bare (100) face of TiN, tricarbonyl(cycloheptatriene)molybdenum adsorbed on a full inhibitor layer of ethanol (bound by EtOH → C2H5O* + ½ H2; 6.7 per nm²), less one molecule per cell,, lateral cell area: 1.78 nm² | r²SCAN+rVV10 (remark: not checked against measurements) | molecular adsorption energy (negative if bound) -0.67 eV
amorphous HfO₂ with 6.7×10¹⁴ OH/cm², tetrakis(dimethylamido)hafnium adsorbed on a full inhibitor layer of p-toluidine (bound by toluidine + OH* → C7H8N* + H2O; 4.2 per nm²), less one molecule per cell,, lateral cell area: 1.19 nm² | rev-vdW-DF2//r²SCAN+rVV10 (remark: not checked against measurements; one patch of a glass that a learned potential made) | molecular adsorption energy (negative if bound) -0.73 eV
bare tungsten(110), tetrakis(dimethylamido)hafnium adsorbed on a full inhibitor layer of butanethiol (bound by BuSH → C4H9S* + ½ H2; 6.1 per nm²), less one molecule per cell,, lateral cell area: 1.48 nm² | r²SCAN+rVV10 (remark: not checked against measurements; the reference layer relaxed to a lower form) | molecular adsorption energy (negative if bound) -0.66 eV
bare ruthenium(0001), bis(ethylcyclopentadienyl)ruthenium adsorbed on a full inhibitor layer of octylphosphonic acid (bound by OctPO3H2 → PC8H18O3* + ½ H2; 5.7 per nm²), less one molecule per cell,, lateral cell area: 1.57 nm² | optB88-vdW//r²SCAN+rVV10 (remark: not checked against measurements; the reference layer relaxed to a lower form) | molecular adsorption energy (negative if bound) -0.94 eV